Computed values

At the MACE-MPA-0 (machine-learned potential) level, Cu2ZnSiS2Se2 (C2, monoclinic) shows a bulk modulus of 68 GPa.
At the GGA-PBEsol level, La2AgCu (Amm2) shows a bulk modulus of 53 GPa.
At the GGA-PBEsol level, Ta4V3 (P6/mmm, hexagonal) shows a bulk modulus of 206 GPa.
At the rev-vdW-DF2 level, BaSr2CaTe4 (P2/m, monoclinic) shows a bulk modulus of 37 GPa.
According to PET-OMat-S+D3(BJ) (machine-learned potential), Ga2Al3N5 (R3m) has a bulk modulus of 190 GPa.
At the r²SCAN level, ordered In0.2Ga0.8N (Imm2, orthorhombic) shows a bulk modulus of 181 GPa.
According to PET-MAD-S 1.6 (machine-learned potential), ZrAuGe2 (P4/mmm, tetragonal) has a bulk modulus of 121 GPa.
At the PET-OMat-S (machine-learned potential) level, Pd5In (R32, rhombohedral) shows a bulk modulus of 145 GPa.
According to GGA-PBEsol, Ba2HfS2Se2 (I4/mmm, tetragonal) has a bulk modulus of 59 GPa.
At the PBEsol+D3 level, CaTlO6I (P312, trigonal) shows a bulk modulus of 86 GPa.
At the HSE level, CaAuGaAl2 (I4mm) shows a bulk modulus of 76 GPa.
According to GGA-PBEsol, Ba2Ga3Si (P-6m2) has a bulk modulus of 46 GPa.
At the GGA-PBEsol level, Mg2HfZrN4 (P2/m, monoclinic) shows a bulk modulus of 190 GPa.
According to GGA-PBEsol, Mg2ScAg (F-43m) has a bulk modulus of 62 GPa.
According to PET-MAD-S 1.6 (machine-learned potential), In4GaAs4Sb (R3m, rhombohedral) has a bulk modulus of 54 GPa.
According to HSE, LaSn2 (I41/amd) (remark: doubtful: the cell is unstable against strain in DFT) has a bulk modulus of 55 GPa.
According to PET-OMat-S (machine-learned potential), ZrNb4 (C2/m) has a bulk modulus of 139 GPa.
At the HSE level, TaNiCu4 (F-43m, cubic) shows a bulk modulus of 179 GPa.
According to PET-OMat-S (machine-learned potential), manganese diantimonide (Pnnm, orthorhombic) has a bulk modulus of 105 GPa.
At the r²SCAN level, Ta9Sn2Pb (C2/m, monoclinic) shows a bulk modulus of 186 GPa.
At the HSE12 level, Ru2CoAl3 (P4/mmm, tetragonal) shows a bulk modulus of 214 GPa.
According to MACE-MPA-0+D3(BJ) (machine-learned potential), cesium orthoborate (P6_3/m, hexagonal) has a bulk modulus of 13 GPa.
At the GGA-PBEsol level, RbMgTeI (P3m1, trigonal) shows a bulk modulus of 21 GPa.
At the PET-OMat-S (machine-learned potential) level, Co3RuGeSi3 (R3) shows a bulk modulus of 196 GPa.